Within ωB97X-D3(BJ), gaseous OsO2Cl⁻ (singlet, anion of: chlorodioxoosmium) is found to have a Hirshfeld charge on the Os atom of 0.15 e, a Hirshfeld charge on each O atom of -0.40 e and a Hirshfeld charge on the Cl atom of -0.34 e.
Within ωB97X-D3(BJ), gaseous Os(OH)3⁻ (singlet, anion of: trihydroxoosmium) (remark: a ground state's spin is unsure) is found to have a Hirshfeld charge on the Os atom of -0.14 e and a Hirshfeld charge on each hydroxo ligand of -0.29 e.
gaseous OsS2 (name: osmium disulfide) was studied in ωB97X-D3(BJ), where its Hirshfeld charge on the Os atom equals 0.19 e, its Hirshfeld charge on each S atom equals -0.09 e, its Hirshfeld spin population on the Os atom equals 1.52 and its Hirshfeld spin population on each S atom equals 0.24.
gaseous OsH4⁺ (doublet, cation of: osmium tetrahydride) was studied in ωB97X-D3(BJ), where its Hirshfeld charge on the Os atom equals 0.72 e, its Hirshfeld charge on each H atom equals 0.07 e, its Hirshfeld spin population on the Os atom equals 0.98 and its Hirshfeld spin population on each H atom equals 0.00.
Within ωB97X-D3(BJ), gaseous OsMe2⁻ (quartet, anion of: dimethylosmium) is found to have a Hirshfeld charge on the Os atom of -0.18 e, a Hirshfeld charge on each methyl ligand of -0.41 e, a Hirshfeld spin population on the Os atom of 2.83 and a Hirshfeld spin population on each methyl ligand of 0.08.
gaseous OsI4⁻ (quartet, anion of: osmium tetraiodide) was studied in ωB97X-D3(BJ), where its Hirshfeld charge on the Os atom equals 0.04 e, its Hirshfeld charge on each I atom equals -0.26 e, its Hirshfeld spin population on the Os atom equals 2.35 and its Hirshfeld spin population on each I atom equals 0.16.
Within ωB97X-D3(BJ), gaseous OsCp2⁺ (doublet, cation of: bis(cyclopentadienyl)osmium) is found to have a Hirshfeld charge on the Os atom of 0.32 e, a Hirshfeld charge on each cyclopentadienyl ligand of 0.34 e, a Hirshfeld spin population on the Os atom of 0.88 and a Hirshfeld spin population on each cyclopentadienyl ligand of 0.06.
Within ωB97X-D3(BJ), gaseous OsOF2⁺ (doublet, cation of: difluorooxoosmium) is found to have a Hirshfeld charge on the Os atom of 1.05 e, a Hirshfeld charge on the O atom of 0.02 e, a Hirshfeld charge on each F atom of -0.04 e, a Hirshfeld spin population on the Os atom of 0.85, a Hirshfeld spin population on the O atom of -0.08 and a Hirshfeld spin population on each F atom of 0.12.
gaseous OsOCl⁻ (singlet, anion of: chlorooxoosmium) was studied in ωB97X-D3(BJ), where its Hirshfeld charge on the Os atom equals -0.28 e, its Hirshfeld charge on the O atom equals -0.36 e and its Hirshfeld charge on the Cl atom equals -0.35 e.